First-principles data

formula & case & method & remark & result \\
\hline
gaseous Mo(cyclo[C(CH2)CHCHCHCHCH])(PhMe) & - & ωB97M-V//ωB97X-D3(BJ) & - & 2S+1 (ground state) 2 \\
gaseous Cr(CO)4(PMe3)⁺ & cation of: tetracarbonyl(trimethylphosphine)chromium & ωB97M-V//ωB97X-D3(BJ) & a ground state's spin is unsure & lowest-energy spin multiplicity 4 \\
gaseous Ru(NH2)3F2 & - & ωB97M-V//ωB97X-D3(BJ) & - & 2S+1 (ground state) 2 \\
gaseous Ni(SiCl3)Cp & - & ωB97M-V//ωB97X-D3(BJ) & a ground state's spin is unsure & 2S+1 (ground state) 3 \\
gaseous Co(acac)(C4H6)⁺ & cation of: (acetylacetonato)(butadiene)cobalt & ωB97M-V//ωB97X-D3(BJ) & a ground state's spin is unsure & lowest-energy spin multiplicity 4 \\
gaseous CoCp(CO)(thf) & name: carbonyl(cyclopentadienyl)(tetrahydrofuran)cobalt & ωB97M-V//ωB97X-D3(BJ) & a ground state's spin is unsure & lowest-energy spin multiplicity 3 \\
gaseous MnCp(CO)(PF3)⁺ & cation of: carbonyl(cyclopentadienyl)(trifluorophosphine)manganese & ωB97M-V//ωB97X-D3(BJ) & a ground state's spin is unsure & lowest-energy spin multiplicity 4 \\
gaseous VCl3(NiPr2)⁻ & anion of: trichloro(diisopropylamido)vanadium & ωB97M-V//ωB97X-D3(BJ) & - & lowest-energy spin multiplicity 3 \\
gaseous MoO(NH2NH)Cl2 & - & ωB97M-V//ωB97X-D3(BJ) & - & 2S+1 (ground state) 2 \\
gaseous Ti(CH3CH(CH2)O)(CH3CH(CH3)O)3 & - & ωB97M-V//ωB97X-D3(BJ) & - & 2S+1 (ground state) 2 \\
gaseous Pt(MeCp)(NH2)3 & - & ωB97M-V//ωB97X-D3(BJ) & a ground state's spin is unsure & 2S+1 (ground state) 1 \\
gaseous Mo(OH)3Cl2 & - & ωB97M-V//ωB97X-D3(BJ) & - & 2S+1 (ground state) 2 \\